Simulation summary

Compound	System	Functional	Remark	Result
Si0.5Ge0.5(100)-(2×1), with one H on each dimer atom	one impact of a neutral 25 eV Ar atom, incident along the normal, aimed at a point 0.1 Å from the highest Si atom, on a line that passes 0.50 Å from H 1.4 Å above the top and 0.10 Å from Si at the top, slab at 0 K, depths below the host's highest atom, negative above it	r2SCAN molecular dynamics	one trajectory, not a mean	projectile depth after 1.2 fs -4.32 angstrom; projectile depth after 7.1 fs -3.67 angstrom; projectile depth after 13.1 fs -3.02 angstrom; projectile depth after 18.9 fs -2.41 angstrom; projectile depth after 25.5 fs -1.77 angstrom; projectile depth after 32.5 fs -1.21 angstrom
restructured bare β-Si$_{3}$N$_{4}$(0001) surface	one impact of a neutral 15 eV Ar atom, perpendicular impact 0.1 Å from the topmost atom (N), trajectory 0.10 Å from N at the top and 1.47 Å from Si at −0.6 Å relative to the top, substrate T = 0 K, depth referenced to the highest host atom, negative values above it	r2SCAN molecular dynamics	one trajectory, not a mean	projectile depth after 111.8 fs -1.57 angstrom; projectile depth after 125.8 fs -2.10 angstrom; projectile depth after 139.8 fs -2.66 angstrom; projectile depth after 153.8 fs -3.23 angstrom
bare W(110) plus 14.2 F/nm²	one impact of a neutral 25 eV Ar atom, incident along the normal, aimed at a point 0.1 Å from the middle of the widest gap between the top atoms, on a line that passes 1.92 Å from F 1.6 Å above the top and 1.74 Å from F 1.2 Å above the top, slab at 0 K, depths below the host's highest atom, negative above it	r2SCAN molecular dynamics	one trajectory, not a mean	projectile depth after 1.2 fs -4.20 angstrom; projectile depth after 7.1 fs -3.55 angstrom; projectile depth after 13 fs -2.91 angstrom; projectile depth after 19 fs -2.28 angstrom; projectile depth after 26.8 fs -1.57 angstrom; projectile depth after 32.8 fs -1.22 angstrom
CH$_{3}$-saturated Si(111), one CH$_{3}$ per top Si	one impact of a neutral 25 eV Ar atom, normally incident, straight-line path 1.03 Å from one H at a height of 2.3 Å above the top and 1.30 Å from a second H at a height of 2.3 Å above the top, T$_{s}$ = 0 K, depth positive into the host from its highest atom, negative above	r2SCAN molecular dynamics	one trajectory, not a mean	projectile depth after 1.2 fs -5.07 angstrom; projectile depth after 7.1 fs -4.42 angstrom; projectile depth after 13.1 fs -3.77 angstrom; projectile depth after 19.4 fs -3.13 angstrom; projectile depth after 26.2 fs -2.50 angstrom; projectile depth after 33.6 fs -1.89 angstrom